H transfer to the surface (SiHCl3* → SiCl3* + H*) on the Si-terminated NbSi2(10-12) slab with a preadsorbed Cl layer of 9.1 atoms nm⁻², simulation cell of 1.53 nm² in the surface plane by rev-vdW-DF2 (remark: this method missed its lab check on clean surfaces' barriers; the layer has a lower arrangement that the search missed; the surface itself rearranges; counts from the reactant's rearranged layer; the top may be too high, as its layer is in a higher form than the reactant's; the search may have missed a lower arrangement of the layer; may include a further rebuilding of the surface; the clean surface's value is doubtful) -> TS energy shift, covered minus clean surface, gas-referenced 1.65 eV
HCHO* → HCO* + H* on Rh(111) with 2.5 Me-amd per nm², 1.57 nm² cell, Me-amd: N,N'-dimethylacetamidinate by RPBE//rev-vdW-DF2 (remark: the clean surface's cell may differ in width) -> TS energy shift, covered minus clean surface, gas-referenced 0.12 eV
the reaction CH3OH* → CH3O* + H* on Ir(111) precovered with 1.9 acac per nm², 1.61 nm² cell, acac: acetylacetonate by r2SCAN+rVV10//rev-vdW-DF2 (remark: the same calculation in rev-vdW-DF2 missed its lab check on clean surfaces' barriers; the barrier may be too high, as the path starts above the reactants' lowest state; the clean surface's cell may differ in width) -> TS energy shift, covered minus clean surface, gas-referenced -0.02 eV
CH3CH(CH3)OH(ads) → CH3CH(CH2)OH(ads) + H(ads) on Ru(0001) at a CH2CHCH2 precoverage of 2.9 nm⁻², simulation cell of 1.02 nm² in the surface plane by rev-vdW-DF2 (remark: this method missed its lab check on clean surfaces' barriers; it binds differently on the clean surface) -> TS energy shift, covered minus clean surface, gas-referenced 0.46 eV
the reaction SiH3CH3* → CH3* + SiH3* on Si-terminated tetragonal WSi2(112) precovered with 12.9 O per nm², 1.24 nm² cell by optB88-vdW//rev-vdW-DF2 (remark: the same calculation in rev-vdW-DF2 missed its lab check on clean surfaces' barriers; the surface itself rearranges; the layer rearranges into a higher form than its reference, and a lower one may exist; may include a further rebuilding of the surface; it binds differently on the clean surface) -> TS energy shift, covered minus clean surface, gas-referenced 1.86 eV
SiH2Cl2* dissociation to SiHCl2* and H* on the Ni/Si-terminated NiSi(111) surface at a preadsorbed Cl coverage of 6.9 nm⁻², simulation cell of 1.16 nm² in the surface plane by optB88-vdW//rev-vdW-DF2 (remark: the same calculation in rev-vdW-DF2 missed its lab check on clean surfaces' barriers; it binds differently on the clean surface) -> TS energy shift, covered minus clean surface, gas-referenced 0.58 eV
the reaction HF* → F* + H* on Al-terminated Al3Ta(110) precovered with 17.2 F per nm², 1.4 nm² cell by RPBE//rev-vdW-DF2 (remark: the layer has a lower arrangement that the search missed; the surface itself rearranges; counts from the reactant's rearranged layer; the top may be too high, as its layer is in a higher form than the reactant's; may include a further rebuilding of the surface; the layer is metastable; it binds differently on the clean surface) -> TS energy shift, covered minus clean surface, gas-referenced 1.32 eV
reaction Mo((CH3)3CN)2(N(CH3)2)2* → Mo((CH3)3CN)2(N(CH3)2)* + N(CH3)2* on Si-terminated tetragonal MoSi2(112) precovered with 4.8 Cl per nm², simulation cell of 1.65 nm² in the surface plane by rev-vdW-DF2 (remark: this method missed its lab check on clean surfaces' barriers; the surface itself rearranges; the layer rearranges into a higher form than its reference, and a lower one may exist; the clean surface was searched harder than the layer; it binds differently on the clean surface) -> TS energy shift, covered minus clean surface, gas-referenced 2.29 eV
the reaction SiHCl3* → SiCl3* + H* on Ni-terminated δ-Ni2Si(100) (axes b < a < c) precovered with 22.9 Ni per nm², 1.05 nm² cell by r2SCAN+rVV10//rev-vdW-DF2 (remark: the same calculation in rev-vdW-DF2 missed its lab check on clean surfaces' barriers; may include the slab's own magnetism; the saddle is mainly another motion than the bond's breaking; it binds differently on the clean surface) -> TS energy shift, covered minus clean surface, gas-referenced 0.67 eV
surface reaction Ti(CH3)Cl3(ad) → Ti(CH2)Cl3(ad) + H(ad) on the Si termination of C54-TiSi2(111) in the presence of 17.6 preadsorbed Ti atoms per nm², simulation cell of 1.36 nm² in the surface plane by optB88-vdW//rev-vdW-DF2 (remark: the same calculation in rev-vdW-DF2 missed its lab check on clean surfaces' barriers; the program warned about an electronic state; the clean surface was searched harder than the layer; the clean surface's value is doubtful) -> TS energy shift, covered minus clean surface, gas-referenced -5.00 eV
reaction Ni(Me-amd)2* → Ni(Me-amd)* + Me-amd* on Al/Ni-terminated NiAl(110) precovered with 21.9 Ni per nm², 1.64 nm² cell, Me-amd: N,N'-dimethylacetamidinate by optB88-vdW//rev-vdW-DF2 (remark: the same calculation in rev-vdW-DF2 missed its lab check on clean surfaces' barriers; DFT didn't follow the whole path; it binds differently on the clean surface) -> TS energy shift, covered minus clean surface, gas-referenced -1.10 eV
reaction Co(iPr-dad)2* → Co(CH3CH(CH3)NCHCNCH(CH3)CH3)(iPr-dad)* + H* on Co/Si-terminated CoSi(100) precovered with 3.8 I per nm², 1.56 nm² cell, iPr-dad: 1,4-diisopropyl-1,4-diazabutadiene by rev-vdW-DF2 (remark: this method missed its lab check on clean surfaces' barriers; the search may have missed a lower arrangement of the layer; it binds differently on the clean surface) -> TS energy shift, covered minus clean surface, gas-referenced -0.11 eV
decomposition of Si2H6* to SiH3SiH2* + H* on Ru/Si-terminated RuSi(110) in the CsCl structure type, preloaded with 14.4 Si/nm², simulation cell of 0.97 nm² in the surface plane by rev-vdW-DF2 (remark: this method missed its lab check on clean surfaces' barriers; it binds differently on the clean surface) -> TS energy shift, covered minus clean surface, gas-referenced 2.62 eV
reaction Sc(acac)3* → Sc(CH3C(O)CHC(CH2)O)(acac)2* + H* on Al/Sc-terminated Al3Sc(111) precovered with 4.9 CH3 per nm², 2.03 nm² cell, acac: acetylacetonate by rev-vdW-DF2 (remark: this method missed its lab check on clean surfaces' barriers; it binds differently on the clean surface) -> TS energy shift, covered minus clean surface, gas-referenced 1.89 eV
reaction Ru(CO)* → Ru* + CO* on Al-terminated RuAl(100) precovered with 16.7 O per nm², simulation cell of 1.07 nm² in the surface plane by RPBE//rev-vdW-DF2 (remark: the layer has a lower arrangement that the search missed; the surface itself rearranges; counts from the reactant's rearranged layer; the top may be too high, as its layer is in a higher form than the reactant's; only an estimate, as no saddle converged) -> TS energy shift, covered minus clean surface, gas-referenced 0.78 eV
the reaction Al(CH3)3* → Al(CH3)2* + CH3* on Mo(321) precovered with 7.2 Cl per nm², 1.11 nm² cell by r2SCAN+rVV10//rev-vdW-DF2 (remark: the same calculation in rev-vdW-DF2 missed its lab check on clean surfaces' barriers; the layer rearranges into a higher form than its reference, and a lower one may exist; the clean surface's value is doubtful) -> TS energy shift, covered minus clean surface, gas-referenced 2.09 eV
the reaction IrF6* → IrF5* + F* on Si-terminated IrSi(011) (axes b < a < c) precovered with 3.8 N(CH3)2 per nm², 1.57 nm² cell by RPBE//rev-vdW-DF2 (remark: the layer rearranges into a higher form than its reference, and a lower one may exist; the clean surface's value is doubtful) -> TS energy shift, covered minus clean surface, gas-referenced 0.72 eV
reaction Co(acac)3* → Co(CH3C(O)CHC(CH2)O)(acac)2* + H* on Si-terminated CoSi2(111) precovered with 16.1 Si per nm², 1.49 nm² cell, acac: acetylacetonate by r2SCAN+rVV10//rev-vdW-DF2 (remark: the same calculation in rev-vdW-DF2 missed its lab check on clean surfaces' barriers; it binds differently on the clean surface) -> TS energy shift, covered minus clean surface, gas-referenced 0.40 eV